Simulation summary

Within r2SCAN, BaHgO₂ (R3̄m) is found to have a B0 of 52 GPa.